Computed values

Compound  Symmetry  Case  Theory  Remark  Result
As  Cmce  -  r²SCAN  -  electronic density of states near the Fermi level (within about 0.2 eV) 0.063 states/eV per atom
orthorhombic PtSi  -  -  GGA-PBEsol  -  electronic density of states near the Fermi level (within about 0.2 eV) 0.246 states/eV per atom
EuTe  No. 225  -  GGA-PBE  doubtful  electronic density of states near the Fermi level (within about 0.2 eV) 0.045 states/eV per atom; spin polarization near the Fermi level 97.33 %
(010)-oriented TiVO<sub>4</sub> surface  No. 65  9.8 Å thick film  GGA-PBEsol  -  electronic density of states near the Fermi level (within about 0.2 eV) 0.347 states/eV per atom; spin polarization near the Fermi level 99.14 %; maximum local spin moment 0.995 μ_B
(110)-oriented B2 MnV surface  -  6.0 Å thick film  GGA-PBE  doubtful  electronic density of states near the Fermi level (within about 0.2 eV) 1.180 states/eV per atom
(001)-oriented rutile RuO<sub>2</sub> surface  -  6.2 Å thick film  GGA-PBEsol  -  electronic density of states near the Fermi level (within about 0.2 eV) 0.606 states/eV per atom
(010)-oriented orthorhombic FeTe<sub>2</sub> surface  -  15.6 Å thick film  DFT-LDA  doubtful  electronic density of states near the Fermi level (within about 0.2 eV) 0.758 states/eV per atom
RuCuAl<sub>4</sub>  No. 166  -  r²SCAN  -  electronic density of states near the Fermi level (within about 0.2 eV) 0.356 states/eV per atom
(001)-oriented Mg<sub>3</sub>Ru<sub>2</sub> surface  No. 213  3.4 Å thick film  GGA-PBEsol  -  electronic density of states near the Fermi level (within about 0.2 eV) 1.069 states/eV per atom
(100)-oriented WTi<sub>5</sub>C<sub>6</sub> surface  No. 12  6.4 Å thick film  DFT-LDA  doubtful  electronic density of states near the Fermi level (within about 0.2 eV) 0.343 states/eV per atom
WNbSi4  I41/amd  (001) surface, 12.0 Å film  GGA-PBE  -  electronic density of states near the Fermi level (within about 0.2 eV) 0.422 states/eV per atom
MnS  Fm-3m  (001) surface, 14.9 Å film  GGA-PBEsol  not the ground state  electronic density of states near the Fermi level (within about 0.2 eV) 0.560 states/eV per atom; spin polarization near the Fermi level -23.97 %; maximum local spin moment 4.004 μ_B